According to PBE+D3(BJ), TiSnS3Se (space group No. 156) has a theoretical density of 4.435 g/cm^3, an average distance from each atom to its closest neighbor of 2.525 Å, a lattice parameter along the a axis of 3.571 Å, a unit-cell edge length c of 11.59 Å and a mean distance d_avg of the 6 nearest atoms from the Ti site of 2.460 Å.

At the PBEsol level, ZrGa12 (space group No. 225) shows a theoretical density of 5.403 g/cm^3, an average distance from each atom to its closest neighbor of 2.454 Å, a lattice parameter along the a axis of 10.45 Å and a mean distance d_avg of the 5 nearest atoms from the Ga site of 2.488 Å.

According to r2SCAN, Ba4Y2ScSbSe10 (space group No. 8) has a theoretical density of 5.122 g/cm^3, an average distance from each atom to its closest neighbor of 2.866 Å, a lattice parameter along the a axis of 18.05 Å, a b-axis lattice constant of 4.385 Å, a unit-cell edge length c of 13.79 Å and a conventional-cell β of 90.00 deg.

At the PBE+D3(BJ) level, ZrSeS (space group No. 164) shows a theoretical density of 4.859 g/cm^3, an average distance from each atom to its closest neighbor of 2.621 Å, a lattice parameter along the a axis of 3.682 Å, a unit-cell edge length c of 11.77 Å and a mean distance d_avg of the 6 nearest atoms from the Zr site of 2.621 Å.